crystal; space group; case; method; cell volume per atom [A^3/atom]
AuAlAsI; R3m; +1.6% biaxial strain in the (0001) plane; PET-MAD-S 1.6 (machine-learned potential); 28